According to revTPSS, Cd8S3Se3Te2 [P4mm, no. 99] has a calculated energy gap of 0.00 eV.
According to PBE, AlSc2N3 [P-3m1, no. 164] has a calculated minimum vertical band gap of 1.873 eV.
According to PBE, BiVSe4 [Cm] has a calculated energy gap of 0.00 eV.
At the PBE level, Zr9Co2P4 [P4/mbm, no. 127] shows a magnetic moment of 0.00 Bohr magnetons per atom.
At the PBEsol level, CdHgSeTe [R3m] (-0.5% uniaxial strain along [0001]) shows an energy difference ΔE with respect to the unstrained lattice of 0.155 meV per atom and a uniaxial stress σ (positive in tension) of -0.271 GPa.
According to MACE-MPA-0 (machine-learned potential), GeSiO4 [P321] has an average volume per atom of 17.4 Å³/atom.
At the CHGNet 0.3.0 (machine-learned potential) level, ordered Ge0.625Si0.375 [P3m1, no. 156] (-1.6% [11-20] uniaxial strain) (remark: without LO-TO splitting) shows a top zone-centre optical mode of 385 1/cm.
According to LDA, ordered IrCl1.5Br1.5 [Pm, no. 6] has an average volume per atom of 24.0 Å³/atom.
At the PBEsol level, Ru2CSi [P21, no. 4] shows a ρ of 8.476 g/cm3, a mean nearest-neighbour distance of 2.092 Å, a lattice constant a of 4.445 Å, a unit-cell edge length b of 4.597 Å, a unit-cell edge length c of 4.698 Å and a β angle of the conventional unit cell of 98.61 deg.
At the r²SCAN level, Ni2MoO6 [P42/mnm, no. 136] shows a calculated gap between occupied and unoccupied bands at the sampled k-points (may overestimate the band gap, reported as 0 below 0.1 eV) of 0.00 eV.
According to MACE-MPA-0 (machine-learned potential), Y4MnCuTi2O12 [P-1, no. 2] (-4.5% (001) biaxial strain) has an average volume per atom of 11.5 Å³/atom.
At the PBE+D3(BJ) level, Bi2Sb2S3Te3 [Cm, no. 8] shows a formation energy of -0.24 eV/atom.
According to PET-OMat-S (machine-learned potential), LaYSc2O6 [P4/mmm, no. 123] has a wavenumber of the lowest-lying optical phonon at the Brillouin zone centre (negative if imaginary) of -284.8 1/cm.
At the PET-OMat-S (machine-learned potential) level, Li2PbHfSe4 [Pmm2, no. 25] (at 1 GPa) shows an average volume per atom of 23.6 Å³/atom.
At the EAM (force field) level, ruthenium metal (+1.5% (0001) biaxial strain) shows a wavenumber of the lowest-lying optical phonon at the Brillouin zone centre (negative if imaginary) of 187.7 1/cm.
At the PBE level, Au2CuSn3 [Cmc21] (+2% biaxial strain in the (001) plane) (remark: doubtful) shows an energy difference ΔE with respect to the unstrained lattice of 7.037 meV per atom.